Simulation summary

Formula & Case & Method & Remark & Result \\
\hline
α-gallium nitride & N–Fe defect pair (N$_{i}$–Fe$_{Ga}$), charge +2, spin 2, about C1 symmetry, nucleus: N with 1 N at 1.18 Å, 1 Fe at 1.96 Å and 1 Ga at 2.00 Å, part of the defect, 1.96 Å from the atom with the most spin & r2SCAN on HSE06 geometries & may be spin-contaminated; in a test radical the isotropic part was over 25% off the all-electron value & isotropic ¹⁴N hyperfine coupling a 2.42 MHz; axial ¹⁴N hyperfine coupling b (A∥ = a + 2b) -1.41 MHz \\
polar Pca2₁ Hf$_{0.5}$Zr$_{0.5}$O$_{2}$ containing Cr on 18.8% of cation sites together with compensating O-site vacancies on 4.69% of O sites & stress-free, one quasi-random Hf13Zr13Cr6O61 cell & r2SCAN+rVV10 & - & effective coordination number of Cr 5.2; mean bond length of Cr 1.983 Å; mean bond length of Hf 2.113 Å; mean bond length of Zr 2.133 Å \\
gaseous SiMe2(iPr) & name: isopropyldimethylsilicon & binary-encounter-Bethe (BEB) theory on G0W0 levels//ωB97X-D3(BJ) & not checked against measurements & electron-impact ionization rate coefficient (Maxwellian electrons, kT = 2 eV) 7.4e-16 m³/s; electron-impact ionization rate coefficient (Maxwellian electrons, kT = 3 eV) 4.9e-15 m³/s; electron-impact ionization rate coefficient (Maxwellian electrons, kT = 5 eV) 2.9e-14 m³/s; electron-impact ionization rate coefficient (Maxwellian electrons, kT = 10 eV) 1.4e-13 m³/s \\
Si substituting for Nb in amorphous Ni$_{60}$Nb$_{40}$ & mean over sites & r2SCAN & not checked against measurements; a learned potential made the glass; only 1 site gave a value; sites were chosen for an easy hop of the host's atom & barrier to hop into a neighbouring Nb vacancy 0.19 eV \\
interstitial H in amorphous In-W-Zn oxide (In:W:Zn = 3:1:2) & 155-atom sample no. 6, Fermi level at the conduction band minimum, against ½H2 & DD-PBE0 & a learned potential made the glass; not checked against measurements; includes a lasting rearrangement of the glass & formation energy at the most stable site (charge -1, as a hydroxyl beside two trapped electrons) -1.56 eV \\
Al replacing Si at the coincidence-lattice interface between Si-terminated CoSi$_{2}$(111) and β-Si$_{3}$N$_{4}$(0001) & one solute atom per 0.49 nm², matched at 4:1 surface cells, rotated by 0°, Si3N4 strained by -1.2% and -1.2% & RPBE & the same calculation in r2SCAN missed its lab check; an idealized interface, with no sites tried inside the Si3N4; depends on the coverage, as the cell is narrow; the fracture surfaces are metastable; holds only for this coverage, as the guest rebuilds the face; includes a transfer of charge that parted faces wouldn't have & Rice-Wang change in the work of separation per solute atom (negative if embrittling) (solute on the Si3N4 fracture surface) 0.02 eV \\
perovskite BaTiO$_{3}$ with 1 K on the Ba site and 1 Nb on the Ti site in 8 formula units & one quasi-random cell, stress-free, space group Cm, pseudocubic axes a ≤ b ≤ c, single domain at 0 K and fixed strain & r2SCAN+rVV10 with PBEsol's Born charges and ε∞ & this method missed its lab check; the cell is polar, so this may be a frozen ferroelectric's response & mean static permittivity 60.5; static permittivity along a 65.7; static permittivity along b 65.7; static permittivity along c 50.2 \\
amorphous In-Zn-O with In:Zn = 1:2 & O atom (bonded to 2 In and 2 Zn; 4.00 Å from the defect) at interstitial H (charge -1; as a hydroxyl; nearest metals Zn at 2.5 Å, Zn at 2.6 Å, Zn at 2.7 Å, Zn at 2.8 Å and Zn at 2.9 Å) & r2SCAN & such values missed their lab check; a learned potential made the glass; it may ionize in a larger cell; metals trap two of the electrons, and in HSE06 such forms are almost never as stable as charge +1; includes a lasting rearrangement of the glass & quadrupole coupling C_Q of ¹⁷O -3.08 MHz; field-gradient asymmetry η 0.72 \\